Computed values

chlorine at the Σ3 (112)[1-10] symmetric tilt grain boundary in fcc rhodium, Rh-site substitution at the loosest site, GB area per solute 0.71 nm² | r²SCAN (remark: this method missed its lab check) | segregation energy from a substitutional site in bulk Rh (negative if bound) -1.16 eV